Computed values

[PBEsol] Ge₂Si₃ (space group P6₃/mmc, No. 194): density = 4.273 g cm⁻³, mean nearest-neighbour distance = 2.503 Å, lattice parameter along the a axis = 3.624 Å, unit cell dimension c = 15.68 Å, average Ge-site bond length (8 nearest neighbors) = 2.759 Å
[r²SCAN] AuScO₂ (space group R3̄m, No. 166): density = 8.181 g cm⁻³, mean nearest-neighbour distance = 2.066 Å, lattice parameter along the a axis = 3.245 Å, unit cell dimension c = 18.29 Å, average Au-site bond length (2 nearest neighbors) = 2.046 Å